{"compound": "Pca2₁ ZrO2 with 9.38% Cd on cation sites, compensated by vacancies on 4.69% of O sites", "system": "σ = 0, single SQS configuration, Zr29Cd3O61", "method": "r²SCAN", "remark": "not checked against measurements; the polar phase is strongly distorted", "bulk modulus (Voigt–Reuss–Hill average) [GPa]": 186, "modulus of rigidity (Hill average) [GPa]": 76}
{"compound": "Pca2₁ ZrO2 with 6.25% Pr on cation sites, compensated by vacancies on 1.56% of O sites", "system": "σ = 0, single SQS configuration, Zr30Pr2O63", "method": "GGA-PBEsol", "remark": "not checked against measurements", "bulk modulus (Voigt–Reuss–Hill average) [GPa]": 195, "modulus of rigidity (Hill average) [GPa]": 93}
{"compound": "polar orthorhombic (Pca21) ZrO2 with Cr on 18.8% of the cation sites and compensating vacancies on 4.69% of the O sites", "system": "stress-free, one quasi-random Zr26Cr6O61 cell", "method": "GGA-PBEsol", "remark": "not checked against measurements", "bulk modulus (Voigt–Reuss–Hill average) [GPa]": 153, "modulus of rigidity (Hill average) [GPa]": 72}
{"compound": "cation-codoped polar orthorhombic ZrO2 containing Gd (12.5% of cation sites) and Ta (12.5% of cation sites)", "system": "σ = 0, single SQS configuration, Zr24Gd4Ta4O64", "method": "GGA-PBEsol", "remark": "not checked against measurements; uncertain, as one strain is very soft", "bulk modulus (Voigt–Reuss–Hill average) [GPa]": 190, "modulus of rigidity (Hill average) [GPa]": 95}
{"compound": "polar orthorhombic (Pca21) HfO2 with Be on 3.12% of the cation sites and compensating vacancies on 1.56% of the O sites", "system": "stress-free, one quasi-random Hf31BeO63 cell", "method": "r2SCAN+rVV10", "remark": "not checked against measurements", "bulk modulus (Voigt–Reuss–Hill average) [GPa]": 212, "modulus of rigidity (Hill average) [GPa]": 112}
{"compound": "P21/c Hf0.5Zr0.5O2 with 6.25% of the cations replaced by Ge", "system": "σ = 0, single SQS configuration, Hf15Zr15Ge2O64", "method": "r2SCAN+rVV10", "remark": "not checked against measurements", "bulk modulus (Voigt–Reuss–Hill average) [GPa]": 212, "modulus of rigidity (Hill average) [GPa]": 91}
{"compound": "Pca2₁ HfO2 with 6.25% In on cation sites, compensated by vacancies on 1.56% of O sites", "system": "σ = 0, single SQS configuration, Hf30In2O63", "method": "HSE", "remark": "not checked against measurements", "bulk modulus (Voigt–Reuss–Hill average) [GPa]": 217, "modulus of rigidity (Hill average) [GPa]": 110}
{"compound": "Pca2₁ HfO2 with 9.38% Pb on cation sites, compensated by vacancies on 4.69% of O sites", "system": "σ = 0, single SQS configuration, Hf29Pb3O61", "method": "r²SCAN", "remark": "not checked against measurements", "bulk modulus (Voigt–Reuss–Hill average) [GPa]": 160, "modulus of rigidity (Hill average) [GPa]": 89}
{"compound": "Hf0.5Zr0.5O2:(V,N) in the polar Pca2₁ phase, 6.25% cation-site V and 3.12% anion-site N", "system": "σ = 0, single SQS configuration, Hf15Zr15V2O62N2", "method": "HSE", "remark": "not checked against measurements", "bulk modulus (Voigt–Reuss–Hill average) [GPa]": 185, "modulus of rigidity (Hill average) [GPa]": 100}
{"compound": "polar orthorhombic (Pca21) Hf0.5Zr0.5O2 with La on 6.25% of the cation sites, compensating vacancies on 1.56% of the O sites and uncompensated vacancies on 1.56% of the O sites", "system": "stress-free, one quasi-random Hf15Zr15La2O62 cell", "method": "GGA-PBEsol", "remark": "not checked against measurements; the gap is narrow, which makes responses unsure", "bulk modulus (Voigt–Reuss–Hill average) [GPa]": 196, "modulus of rigidity (Hill average) [GPa]": 96}
{"compound": "polar orthorhombic HfO2 containing Si on 6.25% of cation sites and uncompensated V_O on 3.12% of O sites", "system": "σ = 0, single SQS configuration, Hf30Si2O62", "method": "HSE", "remark": "not checked against measurements", "bulk modulus (Voigt–Reuss–Hill average) [GPa]": 202, "modulus of rigidity (Hill average) [GPa]": 101}
{"compound": "cation-codoped polar orthorhombic HfO2 containing La (12.5% of cation sites) and Nb (12.5% of cation sites)", "system": "σ = 0, single SQS configuration, Hf24La4Nb4O64", "method": "r2SCAN+rVV10", "remark": "not checked against measurements", "bulk modulus (Voigt–Reuss–Hill average) [GPa]": 157, "modulus of rigidity (Hill average) [GPa]": 90}
{"compound": "6.25 cat.% Y-doped tetragonal (P42/nmc) ZrO2 with charge-compensating vacancies on 1.56% of the oxygen sites and the dopants filling consecutive cation planes perpendicular to the c axis of the polar phase", "system": "Zr30Y2O63 supercell, zero stress", "method": "r2SCAN+rVV10", "remark": "not checked against measurements", "bulk modulus (Voigt–Reuss–Hill average) [GPa]": 192, "modulus of rigidity (Hill average) [GPa]": 79}
{"compound": "P21/c HfO2 co-doped with 12.5% Y and 6.25% Ce on the cation sublattice, charge-compensated by vacancies on 3.12% of O sites", "system": "σ = 0, single SQS configuration, Hf26Y4Ce2O62", "method": "r2SCAN+rVV10", "remark": "not checked against measurements", "bulk modulus (Voigt–Reuss–Hill average) [GPa]": 193, "modulus of rigidity (Hill average) [GPa]": 86}
{"compound": "polar orthorhombic HfO2 containing Sn on 6.25% of cation sites and uncompensated V_O on 1.56% of O sites", "system": "σ = 0, single SQS configuration, Hf30Sn2O63", "method": "HSE", "remark": "not checked against measurements", "bulk modulus (Voigt–Reuss–Hill average) [GPa]": 192, "modulus of rigidity (Hill average) [GPa]": 108}
{"compound": "cation-codoped polar orthorhombic ZrO2 containing Sr (6.25% of cation sites) and Mo (6.25% of cation sites)", "system": "σ = 0, single SQS configuration, Zr28Sr2Mo2O64", "method": "r2SCAN+rVV10", "remark": "not checked against measurements; uncertain, as one strain is very soft", "bulk modulus (Voigt–Reuss–Hill average) [GPa]": 166, "modulus of rigidity (Hill average) [GPa]": 90}
{"compound": "cation-codoped polar orthorhombic ZrO2 containing Al (6.25% of cation sites) and Ta (6.25% of cation sites)", "system": "σ = 0, single SQS configuration, Zr28Al2Ta2O64", "method": "r2SCAN+rVV10", "remark": "not checked against measurements", "bulk modulus (Voigt–Reuss–Hill average) [GPa]": 193, "modulus of rigidity (Hill average) [GPa]": 100}
{"compound": "polar orthorhombic (Pca2_1) HfO2, La on 3.12% of cation sites, Gd on 3.12% of cation sites, compensating O vacancies on 1.56% of O sites", "system": "σ = 0, single SQS configuration, Hf30LaGdO63", "method": "LDA", "remark": "not checked against measurements", "bulk modulus (Voigt–Reuss–Hill average) [GPa]": 221, "modulus of rigidity (Hill average) [GPa]": 110}
{"compound": "polar orthorhombic (Pca2_1) Hf0.5Zr0.5O2, La on 3.12% of cation sites, Al on 3.12% of cation sites, compensating O vacancies on 1.56% of O sites", "system": "σ = 0, single SQS configuration, Hf15Zr15LaAlO63", "method": "GGA-PBEsol", "remark": "not checked against measurements", "bulk modulus (Voigt–Reuss–Hill average) [GPa]": 191, "modulus of rigidity (Hill average) [GPa]": 100}
{"compound": "monoclinic (P21/c) HfO2 with Sc on 6.25% of the cation sites and F on 3.12% of the anion sites", "system": "stress-free, one quasi-random Hf30Sc2O62F2 cell", "method": "r2SCAN+rVV10", "remark": "not checked against measurements", "bulk modulus (Voigt–Reuss–Hill average) [GPa]": 196, "modulus of rigidity (Hill average) [GPa]": 102}
{"compound": "ZrO2:(La,F) in the polar Pca2₁ phase, 6.25% cation-site La and 3.12% anion-site F", "system": "σ = 0, single SQS configuration, Zr30La2O62F2", "method": "HSE", "remark": "not checked against measurements", "bulk modulus (Voigt–Reuss–Hill average) [GPa]": 192, "modulus of rigidity (Hill average) [GPa]": 96}
{"compound": "Pca2₁ Hf0.5Zr0.5O2 with 3.12% Ba on cation sites, compensated by vacancies on 1.56% of O sites", "system": "σ = 0, single SQS configuration, Zr16Hf15BaO63", "method": "HSE", "remark": "not checked against measurements", "bulk modulus (Voigt–Reuss–Hill average) [GPa]": 198, "modulus of rigidity (Hill average) [GPa]": 105}
{"compound": "Pca2₁ Hf0.5Zr0.5O2 with 6.25% Sc on cation sites, compensated by vacancies on 1.56% of O sites", "system": "σ = 0, single SQS configuration, Hf15Zr15Sc2O63", "method": "r²SCAN", "remark": "not checked against measurements", "bulk modulus (Voigt–Reuss–Hill average) [GPa]": 211, "modulus of rigidity (Hill average) [GPa]": 105}
{"compound": "polar orthorhombic ZrO2 (Pca2₁) with N on 3.12% of anion sites, charge-compensated by vacancies on 1.56% of O sites", "system": "Zr32O61N2 supercell, zero stress", "method": "GGA-PBEsol", "remark": "not checked against measurements", "bulk modulus (Voigt–Reuss–Hill average) [GPa]": 211, "modulus of rigidity (Hill average) [GPa]": 99}